First-principles data

formula & space group & theory & mean distance d$_{avg}$ of the 4 nearest atoms from the In site [Å] \\
\hline
GaInO3 & C2/m & PBEsol & 2.106 \\
In$_{3}$Al$_{2}$Sb$_{5}$ & #5 & r2SCAN & 2.833 \\